Simulation summary

[r2SCAN+rVV10] a parallel bilayer of MoSi2N4 with its upper layer shifted 5/12 of the cell's long diagonal from AbBcBbA AbBcBbA stacking, sites lettered from the bottom, anions in capitals, AbBcBbA BcCaCcB is at 1/3 (remark: not checked against measurements): energy relative to AbBcBbA BcCaCcB stacking = 6.96 meV per unit cell, spacing of the atomic planes bounding the van der Waals gap = 3.033 Å, potential step (top vacuum minus bottom vacuum) = 87.4 mV